{"formula": "Ta₂NbRu", "sg": "No. 225", "xc": "LDA", "atomic volume [Å3/atom]": 16}
{"formula": "RbKAuAs", "sg": "No. 40", "case": "at 1.5 gigapascals", "xc": "PBEsol", "atomic volume [Å3/atom]": 29}
{"formula": "Al₂In₂PAsSb₂", "sg": "No. 8", "case": "-1% uniaxial strain parallel to [100]", "xc": "MACE-MPA-0 (machine-learned potential)", "atomic volume [Å3/atom]": 28}
{"formula": "VWSe₂Te₂", "sg": "No. 187", "xc": "r²SCAN+rVV10", "atomic volume [Å3/atom]": 23}
{"formula": "MgCd₂Sn", "sg": "No. 123", "xc": "r2SCAN", "atomic volume [Å3/atom]": 23}
{"formula": "In₂LuAlSe₂S₄", "sg": "No. 1", "xc": "PBEsol", "atomic volume [Å3/atom]": 22}
{"formula": "Sr₂BiSbO₆", "sg": "No. 148", "xc": "r2SCAN", "atomic volume [Å3/atom]": 15}
{"formula": "K₂BiF₆", "sg": "No. 164", "xc": "SevenNet-0 (machine-learned potential)", "atomic volume [Å3/atom]": 18}